First-principles data

compound & space group & case & theory & electron-phonon resistivity at 300 K [μΩ·cm] \\
\hline
Ag1 Al1 Au2 & P4/mmm, #123 & cell parameters taken from Au2AgZn & DFT-PBEsol & 5.8 \\